PBEsol run on Ti at the (11-22)[1-100] symmetric tilt grain boundary in hcp Ru, one solute atom per 0.95 nm² (remark: only its sign in r2SCAN was checked against measurements) finished: Rice-Wang change in the work of separation per solute atom (negative if embrittling) (solute left where the cleavage finds it) = -0.29 eV
RPBE run on C substituting for Si at the coincidence interface of tetragonal WSi2(110) with Si-terminated 3C-SiC(111), one solute atom per 0.71 nm², with SiC strained -1.7% and -2.5% to fit a 4:9 surface-cell match at 0.2° rotation (remark: the same calculation in r2SCAN missed its lab check; an idealized interface, with no sites tried inside the SiC; a lower, rearranged form isn't counted; includes a transfer of charge that parted faces wouldn't have) finished: Rice-Wang change in the work of separation per solute atom (negative if embrittling) (solute on the SiC fracture surface) = -0.49 eV
r²SCAN run on Mg_Co at the Σ11 (113)[1-10] symmetric tilt grain boundary in CaF2-type CoSi2, 1 solute atom per 0.94 nm² (remark: not checked against measurements; the host has moments that may be an artifact; the fracture surfaces are metastable) finished: Rice-Wang change in the work of separation per solute atom (negative if embrittling) (solute at its most stable site on either fracture surface) = -1.58 eV, change in the work of separation per area (solute at its most stable site on either fracture surface) = -0.27 J/m², free-surface segregation energy from a substitutional site in bulk CoSi2 (negative if bound) (solute at its most stable site on either fracture surface) = -3.91 eV
rev-vdW-DF2 run on C at the coherent Cu(111)/bilayer h-BN interface, one solute atom per 0.66 nm², with BN strained 0.7% and 0.7% to fit a 1:1 surface-cell match at 0° rotation (remark: the same calculation in r2SCAN missed its lab check; an idealized interface, with no sites tried inside the BN) finished: Rice-Wang change in the work of separation per solute atom (negative if embrittling) (solute on the Cu fracture surface) = -0.01 eV
PBEsol run on hcp Ti (10-12)[1-210] symmetric tilt grain boundary containing Cd, 1 solute atom per 0.81 nm² (remark: only its sign in r2SCAN was checked against measurements; the host has moments that may be an artifact) finished: Rice-Wang change in the work of separation per solute atom (negative if embrittling) (solute at its most stable site on either fracture surface) = -0.79 eV
r²SCAN run on S substituting for Al at the coincidence interface of NiAl(110) with bcc Ta(110), one solute atom per 0.70 nm², matched at 2:3 surface cells, rotated by 0°, Ta strained by 0.1% and 0.1% (remark: this method missed its lab check; an idealized interface, with no sites tried inside the Ta; the conductor would break within itself first) finished: Rice-Wang change in the work of separation per solute atom (negative if embrittling) (solute on the Ta fracture surface) = -2.15 eV, change in the work of separation per area (solute on the Ta fracture surface) = -0.50 J/m²
r²SCAN run on indium solute at the Σ5 (210)[001] coincidence-site-lattice symmetric tilt boundary in bcc molybdenum, 1 solute atom per 0.89 nm² (remark: only its sign was checked against measurements) finished: Rice-Wang change in the work of separation per solute atom (negative if embrittling) (solute at its most stable site on either fracture surface) = -1.74 eV, change in the work of separation per area (solute at its most stable site on either fracture surface) = -0.31 J/m²
RPBE run on cobalt at the coincidence-lattice interface of iridium (111) with the oxygen-terminated (0001) face of α-quartz SiO2, one solute atom per 0.83 nm², with SiO2 strained -0.4% and -0.4% to fit a 13:4 surface-cell match at 13.9° rotation (remark: the same calculation in r2SCAN missed its lab check; an idealized interface, with no sites tried inside the SiO2; the partner has distorted; the fracture surfaces are metastable; the bare oxygen-rich face may have a lower form) finished: Rice-Wang change in the work of separation per solute atom (negative if embrittling) (solute on the Ir fracture surface) = 0.00 eV
PBEsol run on interfacial boron interstitial in coincidence-matched CoSi2(111)/3C-SiC(111) with Si termination on both slabs, one solute atom per 1.10 nm², with SiC strained 1.5% and 1.5% to fit a 9:13 surface-cell match at 13.9° rotation (remark: the same calculation in r2SCAN missed its lab check; an idealized interface, with no sites tried inside the SiC; includes a transfer of charge that parted faces wouldn't have) finished: Rice-Wang change in the work of separation per solute atom (negative if embrittling) (solute on the SiC fracture surface) = -0.34 eV
RPBE run on F at the coincidence interface of Rh(111) with Ti-terminated TiN(111), one solute atom per 1.00 nm², matched at 16:13 surface cells, rotated by 13.9°, TiN strained by -0.4% and -0.4% (remark: the same calculation in r2SCAN missed its lab check; an idealized interface, with no sites tried inside the TiN; the conductor would break within itself first) finished: Rice-Wang change in the work of separation per solute atom (negative if embrittling) (solute on the Rh fracture surface) = -1.59 eV
RPBE run on Al-doped Cu(111)/bcc Ta(110) coincidence interface, interfacial solute density of one atom per 0.78 nm², 14:10 surface cells in coincidence at 10.2°, tantalum layer strained by 3.1% and -2.7% (remark: the same calculation in r2SCAN missed its lab check; an idealized interface, with no sites tried inside the Ta; the conductor would break within itself first) finished: Rice-Wang change in the work of separation per solute atom (negative if embrittling) (solute on the Ta fracture surface) = 0.76 eV
RPBE run on Co substitution for Si at the (110) TB in MnP-type NiSi, 1 solute atom per 0.68 nm² (remark: not checked against measurements; the fracture surfaces are metastable) finished: Rice-Wang change in the work of separation per solute atom (negative if embrittling) (solute left where the cleavage finds it) = 0.34 eV
r²SCAN run on interstitial H at the coincidence interface of B20 CoSi(001) with Ta-terminated WC-type TaN(0001), one solute atom per 1.54 nm², with TaN strained -0.5% and -1.5% to fit a 8:21 surface-cell match at 0° rotation (remark: this method missed its lab check; an idealized interface, with no sites tried inside the TaN; the host has moments that may be an artifact; the interface was relaxed in a higher electronic state; the conductor would break within itself first) finished: Rice-Wang change in the work of separation per solute atom (negative if embrittling) (solute on the CoSi fracture surface) = -0.34 eV, change in the work of separation per area (solute on the CoSi fracture surface) = -0.04 J/m²
r²SCAN run on O in the symmetric tilt Σ3(112)/[1-10] GB of fcc Cu, 1 solute atom per 0.63 nm² (remark: only its sign was checked against measurements) finished: Rice-Wang change in the work of separation per solute atom (negative if embrittling) (solute at its most stable site on either fracture surface) = -1.27 eV, change in the work of separation per area (solute at its most stable site on either fracture surface) = -0.32 J/m²
r²SCAN run on interstitial O at the coincidence interface of tetragonal WSi2(110) with N-terminated TiN(111), one solute atom per 0.71 nm², matched at 4:9 surface cells, rotated by 0.2°, TiN strained by 1.2% and 0.4% (remark: this method missed its lab check; an idealized interface, with no sites tried inside the TiN) finished: Rice-Wang change in the work of separation per solute atom (negative if embrittling) (solute on the TiN fracture surface) = 2.09 eV, change in the work of separation per area (solute on the TiN fracture surface) = 0.47 J/m²
RPBE run on P at the coincidence interface of Mo(110) with Si-terminated 3C-SiC(111), one solute atom per 0.84 nm², matched at 6:5 surface cells, rotated by 19.5°, SiC strained by 2.3% and 0.2% (remark: the same calculation in r2SCAN missed its lab check; an idealized interface, with no sites tried inside the SiC; includes a transfer of charge that parted faces wouldn't have) finished: Rice-Wang change in the work of separation per solute atom (negative if embrittling) (solute on the SiC fracture surface) = -1.11 eV
PBEsol run on IrAl (CsCl prototype), Σ5 (310)[001] symmetric tilt grain boundary, interstitial H, 1 solute atom per 0.85 nm² (remark: not checked against measurements) finished: Rice-Wang change in the work of separation per solute atom (negative if embrittling) (solute left where the cleavage finds it) = -0.69 eV
r²SCAN run on interfacial Ta at coincident Mo(001)/TiN(001), one solute atom per 0.79 nm², with TiN strained -0.7% and -0.7% to fit a 8:9 surface-cell match at 45° rotation (remark: this method missed its lab check; an idealized interface, with no sites tried inside the TiN) finished: Rice-Wang change in the work of separation per solute atom (negative if embrittling) (solute on the Mo fracture surface) = 0.26 eV, change in the work of separation per area (solute on the Mo fracture surface) = 0.05 J/m²
RPBE run on Al substituting for W at the (103)[010] symmetric tilt grain boundary in C11b WSi2, one solute atom per 1.00 nm² (remark: not checked against measurements) finished: Rice-Wang change in the work of separation per solute atom (negative if embrittling) (solute at its most stable site on either fracture surface) = -2.26 eV
RPBE run on Ta substituting for Rh at the Σ5 (310)[001] symmetric tilt grain boundary in CsCl-type RhAl, one solute atom per 0.84 nm² (remark: not checked against measurements) finished: Rice-Wang change in the work of separation per solute atom (negative if embrittling) (solute at its most stable site on either fracture surface) = 0.59 eV
r²SCAN run on substitutional Ti on the Al sublattice at the Σ5 (310)/[001] STGB in θ-CuAl2, 1 solute atom per 0.91 nm² (remark: not checked against measurements) finished: Rice-Wang change in the work of separation per solute atom (negative if embrittling) (solute at its most stable site on either fracture surface) = 0.49 eV, change in the work of separation per area (solute at its most stable site on either fracture surface) = 0.09 J/m², free-surface segregation energy from a substitutional site in bulk CuAl2 (negative if bound) (solute at its most stable site on either fracture surface) = -0.02 eV
RPBE run on B at the coincidence interface of Ir(111) with N-terminated TiN(111), one solute atom per 1.02 nm², matched at 16:13 surface cells, rotated by 13.9°, TiN strained by 0.8% and 0.8% (remark: the same calculation in r2SCAN missed its lab check; an idealized interface, with no sites tried inside the TiN) finished: Rice-Wang change in the work of separation per solute atom (negative if embrittling) (solute on the Ir fracture surface) = -0.25 eV
RPBE run on Zn at the coincidence interface of Cu(111) with Si-terminated 3C-SiC(111), one solute atom per 0.72 nm², matched at 13:9 surface cells, rotated by 13.9°, SiC strained by -1.4% and -1.4% (remark: the same calculation in r2SCAN missed its lab check; an idealized interface, with no sites tried inside the SiC; the conductor would break within itself first) finished: Rice-Wang change in the work of separation per solute atom (negative if embrittling) (solute on the Cu fracture surface) = -0.18 eV
PBEsol run on Si substituting for Ni at the Σ7 (321)[-111] symmetric tilt grain boundary in CsCl-type NiAl, one solute atom per 0.92 nm² (remark: not checked against measurements) finished: Rice-Wang change in the work of separation per solute atom (negative if embrittling) (solute at its most stable site on either fracture surface) = -0.45 eV
RPBE run on O-doped Rh(111)/bcc Ta(110) coincidence interface, interfacial solute density of one atom per 0.75 nm², 6:5 surface cells in coincidence at 19.5°, tantalum layer strained by -0.4% and -2.4% (remark: the same calculation in r2SCAN missed its lab check; an idealized interface, with no sites tried inside the Ta; the conductor would break within itself first) finished: Rice-Wang change in the work of separation per solute atom (negative if embrittling) (solute on the Ta fracture surface) = -1.67 eV
RPBE run on interstitial H at the coincidence interface of Si-terminated CoSi2(111) with bcc Ta(110), interfacial solute density of one atom per 1.22 nm², 5:8 surface cells in coincidence at 24.7°, tantalum layer strained by 0.5% and -1.5% (remark: the same calculation in r2SCAN missed its lab check; an idealized interface, with no sites tried inside the Ta; the conductor would break within itself first) finished: Rice-Wang change in the work of separation per solute atom (negative if embrittling) (solute on the CoSi2 fracture surface) = -0.13 eV
r²SCAN run on B in an interstitial position at the (101) twin GB of C54 TiSi2, areal solute density 1/0.80 nm⁻², indices referred to a cell with a < b < c (remark: not checked against measurements; the host has moments that may be an artifact) finished: Rice-Wang change in the work of separation per solute atom (negative if embrittling) (solute at its most stable site on either fracture surface) = -1.34 eV, change in the work of separation per area (solute at its most stable site on either fracture surface) = -0.27 J/m², free-surface segregation energy from an interstitial site in bulk TiSi2 (negative if bound) (solute at its most stable site on either fracture surface) = -1.12 eV
RPBE run on F in an interstitial site of the Σ3 (112)[1-10] symmetrical tilt boundary in CsCl-structured RuAl, 1 solute atom per 0.87 nm² (remark: not checked against measurements) finished: Rice-Wang change in the work of separation per solute atom (negative if embrittling) (solute at its most stable site on either fracture surface) = -3.89 eV
RPBE run on O solute at the Σ5(310)[001] STGB in fcc Al, 1 solute atom per 1.01 nm² (remark: only its sign in r2SCAN was checked against measurements) finished: Rice-Wang change in the work of separation per solute atom (negative if embrittling) (solute left where the cleavage finds it) = -0.21 eV
RPBE run on B at the Rh(111)/TaN(0001) coincidence interface with Ta-terminated WC-type TaN, one solute atom per 1.00 nm², with TaN strained 1.5% and 1.5% to fit a 16:13 surface-cell match at 13.9° rotation (remark: the same calculation in r2SCAN missed its lab check; an idealized interface, with no sites tried inside the TaN; the conductor would break within itself first) finished: Rice-Wang change in the work of separation per solute atom (negative if embrittling) (solute on the TaN fracture surface) = 0.33 eV
RPBE run on Mn substituting for Sc at the coincidence interface of Al3Sc(111) with O-terminated α-quartz SiO2(0001), one solute atom per 0.87 nm², matched at 3:4 surface cells, rotated by 30°, SiO2 strained by 1.7% and 1.7% (remark: the same calculation in r2SCAN missed its lab check; an idealized interface, with no sites tried inside the SiO2; the partner has distorted; a lower structure may exist; the conductor would break within itself first; the fracture surfaces are metastable; the bare oxygen-rich face may have a lower form) finished: Rice-Wang change in the work of separation per solute atom (negative if embrittling) (solute on the Al3Sc fracture surface) = -0.45 eV
r²SCAN run on Ti at the Cu(111)/β-Si3N4(0001) coincidence interface, one solute atom per 0.50 nm², with Si3N4 strained -0.3% and -0.3% to fit a 9:1 surface-cell match at 0° rotation (remark: this method missed its lab check; an idealized interface, with no sites tried inside the Si3N4; the conductor would break within itself first; the fracture surfaces are metastable; includes a transfer of charge that parted faces wouldn't have) finished: Rice-Wang change in the work of separation per solute atom (negative if embrittling) (solute on the Si3N4 fracture surface) = -0.79 eV, change in the work of separation per area (solute on the Si3N4 fracture surface) = -0.25 J/m²